First-principles data

Crystal & Symmetry & Theory & Result \\
\hline
Co$_{5}$(HPO$_{4}$)$_{2}$(PO$_{4}$)$_{2}$·4H$_{2}$O & C2/c, No. 15 & r2SCAN+U & magnetisation μ$_{0M}$ 0.098 T \\
CrMo$_{3}$ & Fm$\bar{3}$m, No. 225 & r²SCAN & magnetisation μ$_{0M}$ 0.064 T; DOS spin polarization at E$_{F}$ -7 % \\
Pu$_{2}$ZnCuO$_{8}$ & Cmmm, No. 65 & r²SCAN & magnetisation μ$_{0M}$ 0.24 T \\
PtRuMnV & Pmmm, No. 47 & r²SCAN & magnetisation μ$_{0M}$ 0.62 T; DOS spin polarization at E$_{F}$ -15 % \\
NaZnC$_{2}$O$_{6}$ & R$\bar{3}$, No. 148 & r²SCAN & magnetisation μ$_{0M}$ 0.11 T; DOS spin polarization at E$_{F}$ -100 % \\
Pt$_{12}$Rh$_{3}$V & P4/mmm, No. 123 & r²SCAN & magnetisation μ$_{0M}$ 0.17 T; DOS spin polarization at E$_{F}$ -16 % \\
RaEuCl4 & P4/mmm & r2SCAN+rVV10 & magnetisation μ$_{0M}$ 0.44 T \\
LiMgCdF6 & P42nm & r²SCAN & magnetisation μ$_{0M}$ 0.11 T; DOS spin polarization at E$_{F}$ -100 % \\